GaMe3 adsorbed on fluorinated wurtzite ZnO(0001), with 5.6 bridging F per nm², coverage 0.92 per nm², intact by HSE06-D3//r²SCAN+rVV10 (remark: not checked against measurements; the slab has an unscreened polarization field) -> adsorption energy, defined as E(adsorbate/surface) − E(surface) − E(free adsorbate) -1.24 eV
β-Si3N4(0001) with surface densities of 6.0 nm⁻² for NH2 and 6.0 nm⁻² for NH, band of the antisymmetric N-H stretch of weakly hydrogen-bonded NH2 bonded to Hf and Si (the higher in wavenumber of 2 such; one mode per cell) at the reacting site after the step N-H* + N-Hf(NH2)3* → (N)2Hf(NH2)2* + NH3 (earlier: HfCl4 binds at N-H and loses Cl as HCl, then NH3 replaces the grafted group's Cl with NH2, releasing HCl (three times)), slab model with a cell area of 1.5 nm² by PBEsol (remark: the product may have lower forms) -> average length of the bonds undergoing the stretching vibration 1.024 angstrom
HfZrO4 (HZO) (space group P-1), Rh(Hf), alloy with an ordered atomic arrangement by HSE06 (remark: less sure for a partly filled d or f shell; a charge may not be stable; the host's gap may be too narrow) -> (-1/-2) level relative to the valence band maximum 4.06 eV, (-1/-2) level's depth below the conduction band minimum 1.39 eV, (-2/-3) level relative to the valence band maximum 4.16 eV, (-2/-3) level's depth below the conduction band minimum 1.29 eV
adsorbate-free θ-phase TaN(0001) with Ta as the top layer, ordered monolayer of the carboxylic acid C9H18O2 (R-COOH → RCOO* + ½ H2, R = octyl), 5.38 molecules/nm², 2 per cell by BEEF-vdW on rev-vdW-DF2 geometries (remark: not checked against measurements; the uncoated surface has a lower, rebuilt form; a carboxylate has bent over, and binds through its carbon too) -> reaction energy per molecule relative to the uncoated surface and gas-phase molecules (negative = favorable) -2.64 eV
an O vacancy near the interface of GeO2 on Ge(110), 4.4 Å into the amorphous GeO2 from interface 1, at a site bonded to 2 Ge by HSE06 (remark: one site in one model; a metastable level; this method missed its lab check) -> defect level (+2/+1) above EV of germanium 0.10 eV, Ec − E(+2/+1), Ge 0.57 eV, (+2/+1) charge transition level above the VBM of amorphous GeO2 3.37 eV, depth of the (+2/+1) defect level below the conduction band edge of amorphous GeO2 1.81 eV
bare W(110), C atom (bonded to 3 H and N; C-N 1.44 Å; one of 4 alike) of intact adsorbed Sn(NMe2)4, coverage 0.88 per nm² by PBEsol ΔSCF on r²SCAN+rVV10 geometries (remark: not checked against measurements; at best metastable, as a reacted form is lower) -> work-function-corrected C 1s binding energy shift (adsorbate-free surface Φ added) from C bonded to 3 H and N in tetrakis(dimethylamido)tin(IV) vapour -1.00 eV
Mn5 cluster on Ta(110), lowest-lying isomer found, unreacted with the support by PBEsol (remark: the same calculation in r2SCAN+rVV10 missed its lab check; its magnetic state differs between methods) -> cluster binding energy per atom vs. separated adatoms on the surface (positive = bound) 0.24 eV, energy to remove one atom from the cluster as an isolated adatom 0.43 eV, E_bind per atom, free-atom reference (positive = stable) 4.05 eV, E_frag (3 + 2 atoms, fragments adsorbed) 0.50 eV
Si(110) surface with each topmost Si atom bonded to one H atom, etch step (*Si)(*SiH)2Si• + BCl3(g) → (*Si)(*SiH)2SiCl + BCl2(g) (the dangling bond taking Cl from BCl3), lateral cell size: 1.25 nm² by r²SCAN+rVV10 (remark: not checked against measurements) -> E_ads of the reactant (negative if bound) -0.29 eV, relative energy of the separated products (separated reactants = 0) 0.80 eV, energy of the adsorbed products relative to the separated reactants 0.55 eV, desorption energy of the gas-phase product 0.25 eV
polar Pca2_1 Hf0.5Zr0.5O2(001) slab between the (110) faces of two tungsten electrodes shorted together, 8 cation planes thick, ordered alloy, bcc W strained to fit the film, single domain, polarization counted from cubic fluorite, with Sn in place of all the outermost cations at its top interface, polarized toward the top interface, at the interface that the polarization points away from by r²SCAN+rVV10 (remark: not checked against measurements; an interface reacted) -> d(outermost film cations–first electrode plane) 2.82 angstrom, buckling Δz of the first electrode plane 0.23 angstrom, σ_Bader (electrode half next to the interface) 3.40 e/nm², average Bader charge per O atom in the film's outermost O layer -1.25 e, maximum vertical offset Δz of the film's O from its outermost cations (positive toward the electrode) 1.49 angstrom
gaseous BCl2(Me-amd), name: dichloro(N,N'-dimethylacetamidinato)borane by binary-encounter-Bethe (BEB) theory on G0W0 levels//ωB97X-D3(BJ) (remark: not checked against measurements) -> total electron ionization cross section at 10 eV 0.134 Å², total electron ionization cross section at 12 eV 1.07 Å², total electron ionization cross section at 15 eV 3.51 Å², total electron ionization cross section at 20 eV 8.79 Å², total electron ionization cross section at 30 eV 16.5 Å², total electron ionization cross section at 50 eV 22.8 Å²
surface-fluorinated bixbyite In2O3(111) (F coverage: 10.1 atoms/nm²), etch step HCl(g) → Cl (on 1 In) + H (on 1 O) (HCl splitting its H-Cl bond, starting over In and O), in-plane supercell area: 1.78 nm2 by r²SCAN+rVV10 (remark: the surface has many forms, and lower ones may exist) -> zero-point energy correction to the pre-reaction adsorption energy 0.05 eV, ΔE_ZPE for the reaction, from isolated reactants to product 0.14 eV
WSi2 (tungsten disilicide) (space group I4/mmm), Ga solute, rich limits from the elemental reference phases or the onset of spontaneous vacancy formation, neglecting secondary compound phases by PBEsol on r²SCAN geometries (remark: the same calculation in r2SCAN missed its lab check; may not be converged with the cell's size; this route is in doubt) -> activation energy for Si-vacancy-mediated diffusion at equilibrium under W-rich conditions, referenced to the most stable site 2.46 eV, activation energy for Si-vacancy-mediated diffusion at equilibrium under Si-rich conditions, referenced to the most stable site 3.13 eV
initially unpassivated palladium (111) surface with oxygen adsorbed to an areal density of 22.9 atoms/nm², reaction 1/2 O2(g) → O(surface), in-plane supercell area: 0.79 nm2 by RPBE//r²SCAN+rVV10 (remark: r2SCAN+rVV10 missed its lab check; a rebuilt layer, which a real surface needn't reach; its electronic state is in doubt; r2SCAN+rVV10's magnetism here may be an artefact) -> integral reaction energy at this coverage, averaged from zero coverage -0.32 eV, average reaction energy from 15.3 per nm² to this coverage -0.32 eV
Sn-doped polar orthorhombic Hf0.5Zr0.5O2 (Pca2₁) with Sn on 6.25% of cation sites, (001) film, +2% biaxial strain, Hf15Zr15Sn2O64 SQS cell, homogeneous polarization switching with polar and spacer layers interchanged by r²SCAN+rVV10 -> mean anion travel with respect to the cation sublattice 0.491 angstrom, effective anion charge averaged over the switching path -1.86 e
clean GaAs(110) slab, C atom (bonded to O and Co; one of 2 alike) of intact adsorbed CoCp(CO)2, 0.74 nm⁻² coverage by r²SCAN ΔSCF on r²SCAN+rVV10 geometries (remark: not checked against measurements) -> initial-state part of the C 1s shift (relative to C bonded to O and Co in gaseous CoCp(CO)2) 1.42 eV
Ge(100)-(2×1):I with one I per dimer atom, etch step (*Ge)2(*GeI)GeI + HI(g) → (*Ge)2GeI2 + *GeHI (HI breaking the Ge-Ge dimer bond), lateral cell size: 1.28 nm² by rev-vdW-DF2//r²SCAN+rVV10 (remark: not checked against measurements) -> E_ads of the reactant (negative if bound) -0.23 eV, ΔE (separated reactants → product) 0.85 eV
silicon vacancy with 2 added hydrogen atoms near the interface of HfSiO4 on silicon(001), distance from interface 1 3.1 Å, within Si, upper (001) face adjoining HfSiO4 by HSE06 (remark: one site in one model) -> total spin magnetization in charge state -2 0.00 μB
unpassivated (110) face of rutile-structured SnO2, ordered monolayer of the carboxylic acid C3H6O2 (R-COOH → RCOO* + H*, R = ethyl, H* on a surface anion), 2.33 molecules/nm², 1 per cell by r²SCAN+rVV10 on rev-vdW-DF2 geometries (remark: this kind of calculation missed its lab check; sensitive to the slab's thickness; such changes were mostly too negative) -> change in work function after coating, taken as the vacuum-level step with band bending neglected -2.24 eV
a-In-Zn-O (cation ratio In:Zn = 5:1), O atom (neighbours Zn at 1.91 Å (which has 4 O), Zn at 1.94 Å (5 O), In at 2.07 Å (5 O), In at 2.34 Å (6 O)), non-defective cell, melt-quench realization 5 by r²SCAN (remark: not checked against measurements; a learned potential made the glass) -> initial-state ΔBE(O 1s) vs. the O mean in the defect-free film -0.01 eV
α-quartz silica, (Na(i) + Ge(Si)) complex, total magnetization (μB): 0 for q = +1, 1 for q = 0, metastable minimum for q = +1 by r²SCAN (remark: one charge is never the lowest (negative U); such energies were too low in their lab check) -> vertical photoionization energy for electron emission from charge state 0 4.67 eV, vertical photoluminescence energy for hole capture at charge 0 1.94 eV
amorphous Ga-Zn oxide (Ga:Zn = 1:5), Zn atom (bonded to 4 O; 2.64 Å from the defect) at interstitial H (charge +1; as a hydroxyl; nearest metals Zn at 2.5 Å, Zn at 2.6 Å, Zn at 2.6 Å, Zn at 2.7 Å and Zn at 2.7 Å) by r²SCAN (remark: not checked against measurements; a learned potential made the glass; includes a lasting rearrangement of the glass; without the cell's charged background, about 0.2 eV higher per unit of positive charge; with the core hole its sign may differ) -> initial-state ΔBE(Zn 1s) vs. the Zn mean in the defect-free film -0.39 eV, initial-state contribution to the Zn 1s binding energy shift, referenced to the same atom with no defect present -0.06 eV
elementary step CCCHO* + * → CCCO* + H* on Rh(100) by r²SCAN+rVV10//rev-vdW-DF2 (remark: the same calculation in rev-vdW-DF2 missed its lab check) -> ETS − EIS, with the adsorbed reactant as initial state 1.11 eV
second transition state in the aqueous cleavage of the Si-O bond of Si(OH)3-OB(OH)2 (a cluster model of borosilicate glass) by H2F3⁻, 3 further explicit waters, etchant at 1 mol/L, associative path; at this point: Si-O breaks and 2 H transfers by ωB97M-V/SMD//B3LYP-D4 -> Si-O Wiberg bond order (bond to the leaving group) 0.37, IAO net charge q(Si) of the central atom 1.92 e, partial charge on the leaving oxygen from intrinsic atomic orbital analysis -0.77 e
alpha-Al2O3 (space group R-3c), interstitial Ta, net spin 1 μB at charge +2 and 2 μB at charge +1 by DD-r²SCAN (remark: one charge is never the lowest (negative U); such barriers missed their lab check, and real ones can be far lower) -> classical barrier for electron capture at charge state +2 (configuration-coordinate diagram) 1.62 eV, Marcus barrier for electron capture in charge state +2 1.58 eV
short-circuited IrO2(101)/ZnO(0001)/IrO2(101) capacitor with a wurtzite film and O-terminated electrodes, 8 cation planes thick, rutile IrO2 strained to fit the film, abrupt single-domain model by r²SCAN+rVV10 (remark: the same calculation in HSE06 missed its lab check; sensitive to spin; a band edge is near the Fermi level in r2SCAN+rVV10, so carriers may spill into the film) -> conduction-band offset from the electrode Fermi level (P away from the interface) 0.75 eV, Φn (P pointing toward the interface) -0.01 eV, hole injection barrier at the electrode from which the polarization points away 0.45 eV, hole injection barrier at the electrode to which the polarization points 1.20 eV
NiAl (nickel monoaluminide) (space group Pm-3m), Cl atom adsorption on the (110) surface, unreconstructed vicinal (5 4 -1) surface, step along [1-11], 10.5 Å terraces, one Cl per 9.9 Å of step, Cl at mid-terrace bonded to 1 terrace Ni and 2 terrace Al by r²SCAN+rVV10 on rescaled PBEsol geometries (remark: not checked against measurements) -> E − E(most stable terrace site) 0.06 eV
wurtzite AlN with Zn on 16.7% of the cation sites and Ti on 16.7% of the cation sites, (0001) film at -3% biaxial strain, one quasi-random Al32Zn8Ti8N48 cell, lowest unconstrained path found for polarization reversal in 48 formula units by HSE06 on r²SCAN+rVV10 geometries (remark: not checked against measurements) -> polarization switching barrier 84.1 meV per formula unit
gaseous Pt(NH2)(acac), name: (acetylacetonato)(amido)platinum by B2GP-PLYP-D3(BJ)//ωB97X-D3(BJ) (remark: not checked against measurements) -> adiabatic ionisation energy 7.61 eV, vertical EA 0.35 eV, adiabatic electron affinity 1.01 eV, vertical photodetachment energy of the anion 2.08 eV
gas-phase reaction Ru(cyclo[CHCHCHCHN])(EtCp) + Si(NH2)4 → Ru(cyclo[CHCHCHCHN])(NH2) + Si(NH2)3(cyclo[C(CH2CH3)CHCHCHCH]), second reactant: a molecular model of an amino group; surface modeled: silicon nitride by transition-state theory with Eckart tunneling on PBE0-D3(BJ)//ωB97X-D3(BJ) (remark: not checked against measurements) -> base-10 logarithm of the limiting high-pressure rate constant k∞ in cm³ molecule⁻¹ s⁻¹ at 100 °C -56.8, base-10 logarithm of the limiting high-pressure rate constant k∞ in cm³ molecule⁻¹ s⁻¹ at 200 °C -46.4, base-10 logarithm of the limiting high-pressure rate constant k∞ in cm³ molecule⁻¹ s⁻¹ at 300 °C -40.5, base-10 logarithm of the limiting high-pressure rate constant k∞ in cm³ molecule⁻¹ s⁻¹ at 400 °C -36.8
amorphous In-Ga-Zn oxide (In:Ga:Zn = 10:1:1), Zn atom (bonded to 5 O; to 4 O without the defect; 3.89 Å from the defect) at an O vacancy holding two H (charge 0; as two H on metals; the missing O was bonded to 3 In and 1 Ga; nearest metals Ga at 1.8 Å, In at 2.3 Å, In at 2.4 Å, In at 2.5 Å and In at 3.6 Å) by r²SCAN (remark: such values missed their lab check; a learned potential made the glass; includes a lasting rearrangement of the glass) -> ⁶⁷Zn quadrupole coupling constant (C_Q) 17.8 MHz, EFG tensor asymmetry 0.78
zinc-blende GaP (space group F-43m), S on P's site next to S on P's site, charge +1, spin 1/2, about C2v symmetry, nucleus: P with 4 Ga at 2.35 to 2.39 Å, 2.39 Å from the atom with the most spin, mean of 2 alike by DD-PBE0 on HSE06 geometries (remark: this charge is never the stable one) -> integrated spin magnetization in the atom's Voronoi volume 0.065 electrons
gaseous Ti(iPr)(OMe)3, name: isopropyltrimethoxotitanium by binary-encounter-Bethe (BEB) theory on G0W0 levels//ωB97X-D3(BJ) (remark: not checked against measurements) -> Maxwellian EII rate coefficient at kT_e = 2 eV 7.1e-16 m³/s, Maxwellian EII rate coefficient at kT_e = 3 eV 5.6e-15 m³/s, Maxwellian EII rate coefficient at kT_e = 5 eV 3.6e-14 m³/s, Maxwellian EII rate coefficient at kT_e = 10 eV 1.9e-13 m³/s